First-principles data

| compound | case | method | height of the chlorine atom over the uppermost atoms of the pristine surface [angstrom] | d_min(Cl–Ni) [angstrom] | Bader charge of the chlorine atom [e] |
|---|---|---|---|---|---|
| atomic Cl on the Ni-terminated δ-Ni2Si(100) surface | axes b < a < c, 1.9 Cl atoms/nm², most stable site | rev-vdW-DF2 | 1.66 | 2.29 | -0.47 |